Computed values

With HSE06, we obtain for Gd2Mo4O15 in P-1 a computed least direct gap of 3.84 eV.
With HSE06, we obtain for γ-AgI a computed least direct gap of 2.50 eV and a computed band gap with spin-orbit coupling of 2.22 eV. In the lab, it shows a band gap of 2.8 eV (zincblende).